First-principles data

Within HISS, Ag1 Al4 Ti3 (space group #10) is found to have a density of states N(E) averaged over approximately E_F ± 0.4 eV of 0.457 states/eV per atom. Within HSE06, C2 Ge1 Si1 Sn4 (space group #6) is found to have a density of states N(E) averaged over approximately E_F ± 0.4 eV of 0.157 states/eV per atom. Within SCAN+rVV10, a gold-for-silver substitution (Au_Ag) in Ag1 Pd3 Zn1 (space group #12) (site fraction 1/6) is found to have a density of states N(E) averaged over approximately E_F ± 0.4 eV of 0.439 states/eV per atom. La substituting for Nb (site 1 of 3) in NbSe2 (space group P-6m2) (1 in 12) was studied in HSE12s, where its density of states N(E) averaged over approximately E_F ± 0.4 eV equals 0.631 states/eV per atom.